crystal & symmetry & functional & heat of formation [eV atom⁻¹] \\
\hline
BiInTe$_2$ & R3m, no. 160 & PET-OMAD-S (machine-learned potential) & -0.20 \\